Simulation summary

| crystal | symmetry | system | method | remark | result |
|---|---|---|---|---|---|
| Sb_Ta substitutional defect in amorphous Cu50Ta50 | - | avg. over sites | DFT (r2SCAN) | not checked against measurements; a learned potential made the glass; only 2 sites gave a value; sites were chosen for an easy hop of the host's atom | binding energy to a neighbouring Ta vacancy (positive if they attract) 0.32 eV; barrier to hop into a neighbouring Ta vacancy 0.37 eV |
| an O vacancy near the interface of HfO2/SiO2 on Si(001) (model 2) | - | 0.6 Å into the amorphous SiO2 from interface 3, the second interface of SiO2 with HfO2, at a site bonded to 1 Hf + 1 Si | DFT (r2SCAN) | one site in one model; one charge is only metastable; the same calculation in HSE06 missed its lab check | transition level above valence band of Si (+1/0) -0.24 eV |
| [TiCl(OH)3(H2O)2]− in water | - | distorted octahedral geometry, doublet spin state | ωB97M-V/SMD//B3LYP-D4 with no outer waters | - | intrinsic atomic orbital charge on Ti 1.26 e; intrinsic atomic orbital charge on the Cl ligand -0.68 e; mean intrinsic atomic orbital charge per hydroxide ligand -0.57 e; mean intrinsic atomic orbital charge per water ligand 0.06 e; intrinsic atomic orbital charge on the most positive H 0.428 e; spin population on Ti 0.98 |
| uncovered (110) face of tungsten | - | band of the C-O stretch of O bonded to C and W (mixed with the umbrella of CH3 bonded to C; the lower in wavenumber of 2 such; 2 modes per cell) at the reacting site after the step Ru(dmbd)(CO)3 → Ru(dmbd)(CO)2* + CO* (dmbd = 2,3-dimethylbutadiene), supercell cross-section 1.1 nm² | rev-vdW-DF2 | not checked against measurements; the product may have lower forms | infrared intensity (per cell, field normal to the surface) 5.6 km/mol |
| formation of NH3 and ZrF3(OOH) from H2O2 and ZrF3(NH2) in aqueous solution | - | undissociated species, c = 1 mol/L, pure H2O as implicit solvent only | r2SCAN-D4/SMD//B3LYP-D4 | checked against only a few measurements | Gibbs energy of reaction at 25 °C -82.0 kJ/mol |
| ruthenium aluminide (RuAl) | No. 221 | disorder due to antisite defects, LRO parameter S = 0.00 (S = 1 ordered, S = 0 random), ferromagnetic starting moments, static lattice, direction-averaged, two-current model with spin channels in parallel | PBEsol + Kubo-Greenwood | not checked against measurements; spin mixing could raise it; a cell changed shape, which a film might not allow; it may no longer have this structure; relaxed without spin | residual resistivity 183 μΩ cm |
| zinc-blende silicon carbide | - | substitutional Au on the Si site, 3C polytype, charge 0, spin 3/2, about Td symmetry, nucleus: Si with 4 C at 1.88 to 1.89 Å, 5.34 Å from the atom with the most spin, mean of 12 alike | r2SCAN on HSE06 geometries | - | net spin on the atom (in its Voronoi cell) 0.000 electrons |
| substitutional Co on the Zr site in freestanding 1T-ZrS2 monolayer | - | - | hybrid DFT (HSE06) | a hybrid suits the metal reservoir poorly; not checked against measurements | formation energy when neutral (from hcp Co and hcp Zr) 5.42 eV |
| (0001) surface of β-Si3N4 with NH2 and NH coverages of 6.0 and 6.0 nm⁻² | - | O atom (bonded to C and Ti; accepting an H bond from N; one of 4 alike) of intact adsorbed Ti(OMe)4, adsorption density 0.67 nm⁻² | PBEsol ΔSCF on r2SCAN+rVV10 geometries | not checked against measurements | core-level O 1s binding-energy shift (relative to O bonded to C and Ti in gaseous Ti(OMe)4) -1.65 eV |
| gas-phase dissociation W(CO)4(PMe3)⁺ → W(CO)4 + PMe3⁺ | - | - | ωB97M-V//ωB97X-D3(BJ) | not checked against measurements; far from the other functionals | dissociation energy at 0 K 2.98 eV |
| bare ZrN(100) surface | - | ordered monolayer of the phosphonic acid C6H7O3P (R-PO(OH)2 → RPO3H* + ½ H2, R = phenyl), Γ = 3.18 molecules nm⁻², 1/cell | r2SCAN+rVV10 on rev-vdW-DF2 geometries | not checked against measurements | reaction energy per molecule (from the uncoated surface and the gas, negative if favourable) -4.46 eV; work function of the uncoated surface 2.28 eV |
| bare NiAl(110) surface | - | ordered monolayer of the phosphonic acid C18H39O3P (R-PO(OH)2 → RPO3H* + ½ H2, R = octadecyl), Γ = 3.46 molecules nm⁻², 2/cell | rev-vdW-DF2 | this kind of calculation missed its lab check; such changes were mostly too negative | change in work function on coating -1.73 eV |